Computed values

zinc-blende gallium arsenide, Hf substitutional on Ga (HfGa), neutral charge state with 1 unpaired electron by HSE (remark: from a small supercell, whose images affect the defect strongly; the force constants are rough) → on-site IFC of Hf (softest axis) 13.3 eV/Å², Hf self-force constant in the principal direction of intermediate stiffness 14.0 eV/Å², largest eigenvalue of the on-site force-constant matrix of Hf 14.0 eV/Å²
ordered Hf0.5Zr0.5O2 [P-1, triclinic], Re substitutional on Zr (ReZr), chemically ordered alloy, elemental reservoirs (Δμi = 0 for all species) by rev-vdW-DF2 with HSE06 band edges (remark: not checked against measurements) → formation energy for EF in the middle of the band gap 7.33 eV, most stable charge state with the Fermi level at midgap 1 e
aqueous-phase Sn–O bond scission in the SnO2 cluster model Sn(OH)3-OSn(OH)3 by HO2⁻ without O–O cleavage in the anion, 3 additional explicit water molecules, 1 M etchant, pathway in which the metal first binds the incoming group by PBE0-D3(BJ)/SMD//B3LYP-D4 (remark: this method missed its lab check; the change with temperature is unreliable; rough, as its top isn't a saddle; the metal has fewer neighbors than in many solids, so may react far more easily than its film; the metal may hold too few waters; ωB97M-V's barriers on metals are below measured ones; forms with a further bridge, which can be much lower, were left out) → log10 of the pseudo-first-order Eyring rate constant per bond in s⁻¹ at 80 °C and 1 mol/L etchant 6.9
bare (111)-oriented platinum surface, Co atom (in C11H10Co2O5; bonded to 4 C, and to 2 Pt of the surface) of the adsorbed product of the step CCTBA → CO* + C11H10Co2O5* (CCTBA dissociates at its Co-C bond), adsorbate coverage of 0.94 per nm² by PBEsol ΔSCF on r2SCAN+rVV10 geometries (remark: its lab check passed, but had no case like this; the program warned about the relaxation's electronic state; its calibration, in a metal, may not carry over; the product may have lower forms; less sure for a transition metal in a compound) → Co 2p3/2 binding energy (referenced to the Fermi level, calibrated to one measured line) 778.92 eV
niobium diffusion along the Σ11 (113)[1-10] symmetric tilt grain boundary in face-centered cubic iridium by GGA-PBEsol (remark: the same calculation in r2SCAN missed its lab check) → Em of the substitutional Nb–Ir vacancy pair along [1-10] 1.57 eV, Em of the substitutional Nb–Ir vacancy pair along [33-2] 2.74 eV
amorphous In-Ga-Zn-O (In:Ga:Zn = 1:3:6), Ga atom (neighbours O at 1.85, 1.93, 2.02 and 2.14 Å; H at 1.60 Å; nearest metal Zn at 2.77 Å; 1.6 Å from the defect) at an O vacancy with one H 3.7 Å away (charge -1; as H on metal; the missing O was bonded to 1 Ga and 3 Zn; the metals nearest to the vacant site are Ga at 1.3 Å, Ga at 1.7 Å, Zn at 2.3 Å, Zn at 3.3 Å and Zn at 3.4 Å) by HSE06 on r2SCAN geometries (remark: such values missed their lab check; a learned potential made the glass; metals trap two of the electrons, and in HSE06 such forms are almost never as stable as charge +1; the sign means little, as η is near 1) → C_Q (e²qQ/h) of ⁷¹Ga 23.5 MHz, EFG asymmetry parameter η 0.98
AlSb [F-43m], recoiling Sb atom, bonded to 4 Al, 144-atom cell at 0 K, kicked about 3° off [100], 52° from pointing at a bonded neighbour, on a line that passes 2.0 Å from the Al atom 4.7 Å ahead, one trajectory after a recoil of 13.1 eV by r2SCAN molecular dynamics → E_pot(t = 7.68 fs) − E_pot(perfect crystal) 0.52 eV, E_pot(t = 10.2 fs) − E_pot(perfect crystal) 0.88 eV, E_pot(t = 15.37 fs) − E_pot(perfect crystal) 1.70 eV, E_pot(t = 23.57 fs) − E_pot(perfect crystal) 2.83 eV, E_pot(t = 35.59 fs) − E_pot(perfect crystal) 4.05 eV, E_pot(t = 52.68 fs) − E_pot(perfect crystal) 6.16 eV
gas-phase abstraction by F from Rh(N,N'-dimethylacetamidinate)(CO)2, giving Rh(CH3NC(CH2)NCH3)(CO)2 + HF, Me-amd: N,N'-dimethylacetamidinate by ωB97M-V on a saddle from the learned potential OrbMol-v2 (remark: not checked against measurements; DFT didn't confirm this saddle) → doublet transition-state energy without ZPE, relative to the free reactants -121.5 kJ/mol
tantalum nitride [P-6m2, hexagonal], S bound to the N vacancy, S coordinated by 6 Ta and 8 N, vacancy formation energy included, S from H2S releasing H2, removed N referenced to elemental N by r²SCAN (remark: not checked against measurements) → heat of solution without zero-point correction 3.14 eV, ZPE-corrected solution energy 3.09 eV
F adatom on Co/Si-terminated CoSi2(110) by detailed balance with unit sticking on optB88-vdW//rev-vdW-DF2 (remark: the same calculation in rev-vdW-DF2 missed its lab check on binding energies) → log10 of the desorption rate constant in s⁻¹ at 200 °C -39.0, log10 of the desorption rate constant in s⁻¹ at 300 °C -29.7, log10 of the desorption rate constant in s⁻¹ at 400 °C -23.1
bare Ru(0001), band of the wag of CH2 bonded to N and Ru (mixed with the rock of CH3 bonded to N; one mode per cell) at the reacting site after the step NMe2* → MeN=CH2* + H* (earlier: NMe2 is adsorbed alone), 1.0 nm² cell by r2SCAN+rVV10 (remark: the product may have lower forms) → contribution of the assigned motion to the band 66 %
ordered Ga0.875Al0.125As [F-43m, cubic], Ag substitutional on Al (AgAl), ordered phase of the alloy, optimal growth conditions for incorporation, chemical potentials of 0 eV (Ag) and -1.25 eV (Al) relative to their elemental references by r2SCAN with HSE06 band edges (remark: not checked against measurements) → formation energy at the VBM for charge state -1 2.04 eV, formation energy at the VBM for charge state -2 2.96 eV, formation energy for EF in the middle of the band gap 1.30 eV
c-silicon, Mg in an interstitial position (Mg_{i}), charge +1, spin 1/2, about Td symmetry, nucleus: Si with 4 Si at 2.35 to 2.36 Å, 7.09 Å from the atom with the most spin, mean of 12 alike by r2SCAN on HSE06 geometries (remark: probably depends on the cell's size; sensitive to the k-mesh; the isotropic part lacks core polarization) → isotropic hyperfine constant a(²⁹Si) -2.61 MHz, anisotropic ²⁹Si hyperfine constant b (A∥ = a + 2b) -0.32 MHz
bare h-La2O3(0001), band of the antisymmetric La-O stretch of O bonded to three La and Mo (mixed with the La-O stretch of O bonded to La and Mo; 2 modes per cell) at the reacting site after the step MoO2Cl2 → MoO2Cl* + Cl*, in-plane cell area of 1.2 nm² by r2SCAN+rVV10 (remark: the product may have lower forms; less sure, as it couples to atoms that were held) → contribution of the assigned motion to the band 73 %
interstitial nitrogen just below the Al/Ni-terminated (110) surface of NiAl, N adlayer at 5.7 at./nm² (4 at./cell), most weakly held atom buried at its energetically preferred site no more than 2.15 Å down, rest of the layer still on the surface by RPBE on rescaled rev-vdW-DF2 geometries (remark: the same calculation in rev-vdW-DF2 missed its lab check on pure metals) → energy with respect to surface-adsorbed N 0.60 eV
diamond-cubic germanium [Fd-3m, cubic], substitutional Ag impurity (AgGe), at the measured lattice, charge -2, spin 1/2, about Cs symmetry, nucleus: Ag with 4 Ge at 2.43 to 2.48 Å, part of the defect, 2.48 Å from the atom with the most spin by PBEsol on HSE06 geometries (remark: probably depends on the cell's size; sensitive to the k-mesh) → atomic spin population (Voronoi partitioning) 0.110 electrons
Ce-substituted Pca2₁ ZrO2, 12.5% of cation sites, (111) layer under equibiaxial strain of 0%, one Zr28Ce4O64 special quasi-random cell, domain-wall-free switching with interchange of spacer and polar sublayers by LDA (remark: the same calculation in r2SCAN+rVV10 missed its lab check; real films switch at far lower fields) → ideal coercive field from the steepest point of the switching energy profile, forward 6.8 MV/cm, Ec,int from the path's maximum slope, backward direction 6.7 MV/cm
lithium niobate [R3c, rhombohedral], cleavage along the (10-11) plane, corrugated cut in the LiNbO3-type structure, halves interpenetrating by 0.60 Å, O the outermost species on both sides by r2SCAN+rVV10 on r2SCAN geometries (remark: not checked against measurements; may depend on the slab's thickness; this cut was chosen for its relaxed work, and a flat one may break fewer bonds) → sum of the unrelaxed surface energies of the two cleavage faces (γ1 + γ2) 5.07 J/m²
Si-N bond scission by aqueous HF in Si(NH2)3-NH2 (a model cluster for Si3N4), no added explicit waters, c(etchant) = 1 mol dm⁻³, via an associative pathway by LC-ωPBE-D3(BJ)/SMD//B3LYP-D4 (remark: this method missed its lab check; ωB97M-V's Si-N barriers are far below those from measured etch rates) → ΔG‡(25 °C, largest rise from reactants or any earlier minimum) 37.1 kJ/mol, log10 of the pseudo-first-order Eyring rate constant per bond in s⁻¹ at 25 °C and 1 mol/L etchant 6.3
transition state of the gas-phase reaction Mo(MeCp)(CO)(NO) + SiF(OH)(OSiH3)2 → MoH(OSiF(OSiH3)2)(MeCp)(CO)(NO), singlet path; second reactant: a molecular model of a silanol beside a fluoride; surface modeled: silica by ωB97X-D3(BJ) → H···O separation in the bond undergoing cleavage 1.37 angstrom, Mayer bond order of the breaking H–O bond 0.28, Mo···H separation in the nascent bond 1.75 angstrom, Mayer bond order (MBO) of the Mo–H bond being formed 0.46, Mo···O separation in the nascent bond 2.15 angstrom, Mayer bond order (MBO) of the Mo–O bond being formed 0.42
Zn2SnO4 [P4122], Pt on Sn's site by DD-RSH-CAM → closest platinum–oxygen distance, charge state +1 1.92 angstrom, off-center displacement of Pt (charge state +1) 0.05 angstrom, closest platinum–oxygen distance, charge state 0 1.99 angstrom, off-center displacement of Pt (charge state 0) 0.06 angstrom
zinc-blende gallium phosphide [F-43m, cubic], Te substitutional on P (TeP) by HSE06 + a hydrogenic model with r2SCAN's band mass (remark: this method missed its lab check) → transition level ε(0/+) measured from the VBM 2.23 eV, transition level ε(0/+) measured down from the CBM 0.03 eV [measured: GaP (zincblende, F-43m): defect level below the conduction band 0.093 eV (for Te, shallow donor, P site)]
low-density amorphous structure of InGaZnO4 at 5.24 grams per cubic centimetre, O atom (neighbours In at 2.07 Å (which has 5 O), In at 2.13 Å (6 O), In at 2.15 Å (5 O)), sample 6, generated by quenching, no defect introduced, smeared by 1 eV, energy axis anchored to the peak position measured for ZnO by r2SCAN with a full core hole (remark: such values missed their lab check; a learned potential made the glass) → rising-edge energy at 0.25 Mb in the O K-edge absorption spectrum 531.05 eV, O K-edge XAS centroid (528–548 eV) 538.28 eV, O K-edge NEXAFS peak position (1st of 5) 532.5 eV, E_peak (O K-edge XAS, 2nd of 5 peaks) 534.6 eV, O K-edge absorption peak energy (3rd of 5 peaks) 537.8 eV, energy position of peak 4 of 5 in the O K-edge X-ray absorption near-edge structure 540.1 eV
α-cristobalite SiO2(101) with 4.9 single silanols per nm², reaction O-H* + Si(NMe2)4 → O-Si(NMe2)3* + HNMe2 (first ligand exchange), 1.63 nm² cell by r2SCAN+rVV10 (remark: not checked against measurements) → adsorption energy E_ads of the reactant (negative = exothermic) -1.02 eV, energy of reaction ΔEr (reactants and products both separated) -1.33 eV, E_rxn at the preferred site among those considered (non-interacting reactants to non-interacting products) -1.41 eV, reaction energy from isolated reactants to adsorbed products (before desorption) -1.64 eV, energy required to desorb the gaseous product 0.31 eV
cubic diamond (carbon), Be–As complex (BeC–AsC), charge 0, spin 1/2, about C3v symmetry, nucleus: C with 4 C at 1.52 to 1.55 Å, 2.71 Å from the atom with the most spin, mean of 3 alike by DD-PBE0 on HSE06 geometries → ¹³C Fermi contact term a 7.80 MHz, ¹³C anisotropic hyperfine parameter b (A∥ = a + 2b) 2.05 MHz, atomic spin population (Voronoi partitioning) 0.014 electrons
OH adsorbed on AlN(10-10), with one OH on each top Al and one H on each top N, coverage 1.08 per nm², intact by r2SCAN+rVV10 (remark: not checked against measurements; the surface is metastable, as it has a lower form; at best metastable, as a reacted form is lower in r2SCAN+rVV10; a bond of the surface opens) → adsorption energy (negative if bound) -0.68 eV
(MeCp)PtMe3 on the bare (110) face of Ta, molecular adsorption, coverage 0.81 nm⁻² by vdW-DF2 (remark: partly dissociated, with a bond stretched by over 18%; at best metastable, as a reacted form is lower in r2SCAN+rVV10) → min. d(Pt–Ta), adsorbate Pt to surface Ta 2.77 angstrom
the aqueous cleavage of the Si-O bond of Si(OH)3-OH by F⁻, 1 further explicit water, etchant at 1 mol/L, associative path by ωB97M-V/SMD//B3LYP-D4 (remark: this method missed its lab check; with so few waters the separated reactants lie too high, so the etchant seems too reactive) → reactant complex (RC) electronic energy relative to infinitely separated reactants -62.4 kJ/mol, relative electronic energy of TS1 (Si–F bond forming, separated reactants = 0) -46.7 kJ/mol, electronic energy of INT (adduct) relative to infinitely separated reactants -65.5 kJ/mol, ΔE(TS2, Si–O cleavage + H transfer) vs. separated reactants -6.5 kJ/mol, ΔEel(separated reactants → product complex) -51.4 kJ/mol
interstitially incorporated Co in amorphous ZnSnO3, defect charge +3, energetically preferred site of each cell, arithmetic mean over cells by r²SCAN (remark: a learned potential made the glass) → net Bader charge of Co 1.50 e, total magnetic moment 1 Bohr magnetons
[TeO(H2PO4)2(OH)3]⁻ in aqueous solution, octahedral, singlet, ligand bound by 2 phosphoryl O, protonated at phosphoryl O ×4; ligand, in any protonation state: phosphate by B3LYP-D4/C-PCM with no outer waters → highest ν_harm 3728 cm-1
gaseous RuH2(CO)4, name: tetracarbonyldihydridoruthenium by binary-encounter-Bethe (BEB) theory on G0W0 levels//ωB97X-D3(BJ) (remark: not checked against measurements) → maximum of the total ionization cross section σ_ion(E) for electron collisions 18.1 Å², electron energy at the peak of the ionisation cross section 88 eV
gas-phase formation of Sn(SiCl3)Cl3 and SiCl4 from SnCl4 and Si2Cl6 by silylation by CCSD(T)//ωB97X-D3(BJ) (remark: not checked against measurements) → reaction enthalpy ΔHr (298 K) -40.0 kJ/mol